La12Ni5Sn2 [Imm2] by r2SCAN -> net magnetization 0.00 μB/atom